At the r2SCAN level, a Re substitutional on Si in 4H-SiC (Si_k site, net magnetic moment 2 μB when the charge is +1 and 1 μB when it is 0) (remark: such barriers missed their lab check, and real ones can be far lower) shows an electron capture barrier E_b (classical, CCD, initial charge state q = +1) of 0.74 eV, a Marcus barrier for electron capture in charge state +1 of 0.42 eV, a classical hole-capture energy barrier from the crossing of the configuration-coordinate curves, initial charge 0 of 1.59 eV and a hole capture barrier from Marcus theory (initial charge state 0) of 1.95 eV.
According to HISS, an As substitutional on Hf in monoclinic HfO2 (spin magnetic moments of 1 and 0 μB in charge states 0 and -1, respectively) (remark: one charge is never the lowest (negative U); the host also self-traps holes; such barriers missed their lab check, and real ones can be far lower) has a classical hole-capture energy barrier from the crossing of the configuration-coordinate curves, initial charge -1 of 0.52 eV and a hole capture barrier from Marcus theory (initial charge state -1) of 0.23 eV.